Calculated properties

[MACE-MPA-0 (machine-learned potential)] Ru1 V2 [I4/mmm, tetragonal], neutral Ru vacancy, 27-atom host supercell, Ru-rich regime: defect formation energy = 3.27 eV
[DFT-LDA] As1 S1 Th1 [P4/nmm, tetragonal], neutral As vacancy, vs. pure elements, 24 atoms/cell (remark: doubtful: it includes the strain energy of another functional's geometry): defect formation energy = 1.83 eV
[MACE-MPA-0 (machine-learned potential)] Ir1 Ru4 [R3̄m, rhombohedral], neutral N interstitial, 35-atom host supercell, Ru-rich regime: defect formation energy = 0.88 eV
[HSE] S6 Te1 Zn7 [R3m, rhombohedral], neutral S vacancy (site 6 of 6), vs. pure elements, 42 atoms/cell: defect formation energy = 3.78 eV
[vdW-DF3-opt1] Mo6 Ta5 Zr1 [C2/m, monoclinic], neutral Ta vacancy (site 3 of 3), vs. pure elements, 24 atoms/cell (remark: doubtful: it includes the strain energy of another functional's geometry): defect formation energy = 4.86 eV
[PET-OMat-S (machine-learned potential)] Fe4 Pd3 Pt1 [Pmma, orthorhombic], neutral antisite Pt on the Pd sublattice (site 3 of 3), vs. pure elements, 32 atoms/cell: defect formation energy = -0.34 eV
[GGA-PBEsol] C4 Hf3 Zr1 [Pm3̄m, cubic], neutral C vacancy (next to 6 Hf), vs. pure elements, 64 atoms/cell (remark: doubtful): defect formation energy = 1.49 eV
[PET-OMat-S (machine-learned potential)] As2 La6 P3 Se1 [P1̄, triclinic], neutral H interstitial, vs. pure elements, 36 atoms/cell: defect formation energy = 0.22 eV
[HSE] Bi1 Pd9 Sn2 [P4/mmm, tetragonal], neutral Sn vacancy, vs. pure elements, 24 atoms/cell (remark: doubtful: it includes the strain energy of another functional's geometry): defect formation energy = 3.54 eV
[WC] Na1 O9 Sr2 Ta3 [P3̄m1, trigonal], neutral antisite Na on the Ta sublattice (site 2 of 2), vs. pure elements, 30 atoms/cell (remark: doubtful: it includes the strain energy of another functional's geometry): defect formation energy = 1.27 eV
[DFT-LDA] Ge1 In1 N3 Zn1 [P2₁, monoclinic], neutral Zn vacancy, vs. pure elements, 36 atoms/cell (remark: doubtful: it includes the strain energy of another functional's geometry): defect formation energy = 5.24 eV
[PET-MAD-S 1.6 (machine-learned potential)] Ag1 Au2 Cs1 Se2 [C2/m, monoclinic], neutral antisite Au on the Cs sublattice, vs. pure elements, 36 atoms/cell: defect formation energy = 3.85 eV
[HSE] Ag1 Ru1 Sc1 Zr1 [P4mm, tetragonal], neutral Ru vacancy, vs. pure elements, 32 atoms/cell (remark: doubtful: it includes the strain energy of another functional's geometry): defect formation energy = 2.47 eV
[HSE] RaGa2SiSe6 [P1], neutral Se vacancy (site 3 of 6), 30-atom cell, from the pure elements: defect formation energy = 2.04 eV
[PET-OMAD-S (machine-learned potential)] Cd4 Se3 Te1 [P4̄m2, tetragonal], neutral Te vacancy, vs. pure elements, 32 atoms/cell: defect formation energy = 2.42 eV
[r²SCAN] Ag1 Al1 Cu2 Sc4 [R3̄m, rhombohedral], neutral Sc vacancy (8-fold site), vs. pure elements, 32 atoms/cell: defect formation energy = 2.23 eV
[HSE06+D3(BJ)] Sb3 Se4 [R3̄m, rhombohedral], neutral Se vacancy (3-fold site), 49-atom host supercell, Se-rich regime (remark: doubtful: it includes the strain energy of another functional's geometry): defect formation energy = 1.22 eV
[optB88-vdW] TiWMo2Si8 [P4/mmm], neutral W vacancy, 48-atom cell, from the pure elements (remark: doubtful: it includes the strain energy of another functional's geometry): defect formation energy = 3.34 eV
[PET-OMat-S (machine-learned potential)] Ca1 Pt2 Si1 Zn1 [P4/nmm, tetragonal], neutral Zn self-interstitial, vs. pure elements, 30 atoms/cell: defect formation energy = 1.87 eV
[SevenNet-0 (machine-learned potential)] Cu1 Ga3 La2 Pd4 [P4̄m2, tetragonal], neutral Pd vacancy (site 3 of 3), vs. pure elements, 30 atoms/cell (remark: doubtful: it relaxed to a cell whose proportions differ from the given one's by over 8%): defect formation energy = 1.39 eV
[r²SCAN] Cu3 K1 Se2 [C2/m, monoclinic], neutral Se vacancy (4-fold site), vs. pure elements, 36 atoms/cell: defect formation energy = 2.09 eV
[SevenNet-0+D3(BJ) (machine-learned potential)] Pb1 Se5 Sr4 [I4/m, tetragonal], neutral Sr vacancy, vs. pure elements, 30 atoms/cell: defect formation energy = 5.68 eV
[vdW-DF3-opt1] Mo3 Ti5 [Pmm2, orthorhombic], neutral antisite Mo on the Ti sublattice (site 4 of 4), 32-atom host supercell, Mo-rich regime (remark: doubtful: it includes the strain energy of another functional's geometry): defect formation energy = -0.20 eV
[HSE] Mg2Ga3AlO8 [R3m], neutral O vacancy (next to 1 Al and 3 Ga), 28-atom cell, from the pure elements (remark: doubtful: it includes the strain energy of another functional's geometry): defect formation energy = 5.99 eV
[rVV10] Ga5 In3 S2 Se6 [P3m1, trigonal], neutral In vacancy (site 1 of 3), vs. pure elements, 48 atoms/cell: defect formation energy = 1.95 eV
[OFR2] Ag1 Al2 V1 [P4/mmm, tetragonal], neutral antisite Ag on the vanadium sublattice, vs. pure elements, 32 atoms/cell (remark: doubtful: it includes the strain energy of another functional's geometry): defect formation energy = 0.96 eV
[PET-MAD-S 1.6 (machine-learned potential)] Ga1 In2 Te3 [P3̄m1, trigonal], neutral In vacancy, vs. pure elements, 24 atoms/cell: defect formation energy = 0.37 eV
[GGA-PBEsol] Mg1 Rh8 Y3 [Cm, monoclinic], neutral antisite Rh on the Y sublattice (next to 3 Mg, 12 Rh and 1 Y), vs. pure elements, 36 atoms/cell: defect formation energy = 3.26 eV
[HSE] Ge4 La1 Ni6 [P6̄m2, hexagonal], neutral N interstitial, vs. pure elements, 33 atoms/cell (remark: doubtful: it includes the strain energy of another functional's geometry): defect formation energy = 1.53 eV
[GGA-PBEsol] TaC [I4/mmm], neutral N interstitial, under -1.6% of biaxial strain in the (001) plane, 32-atom cell, C-rich: defect formation energy = 4.44 eV
[GGA-PBEsol] Ba3 In1 O9 Ti2 [P3̄m1, trigonal], neutral B interstitial, vs. pure elements, 30 atoms/cell: defect formation energy = -2.67 eV
[r²SCAN] Ca2Au3Zn6 [P31m], neutral Au interstitial, 33-atom cell, from the pure elements: defect formation energy = -0.02 eV